First-principles data

Q: What does SevenNet-l3i5 (machine-learned potential) give for ZrMo3CN3 in P3m1?
A: The ΔEf is -0.5 eV/atom.